DFT results

Formula; Case; Theory; Remark; ²⁷Al Fermi contact coupling A_iso [MHz]; ²⁷Al anisotropic hyperfine constant b (A∥ = a + 2b) [MHz]
corundum (Al2O3); nearest-neighbor N(O)–C(Al) pair, charge -1, spin 1/2, about C1 symmetry, nucleus: Al with 6 O at 1.75 to 2.13 Å, 3.12 Å from the atom with the most spin; DD-PBE0 on HSE06 geometries; "this charge is never the stable one; the isotropic part lacks core polarization"; 17.1; 1.39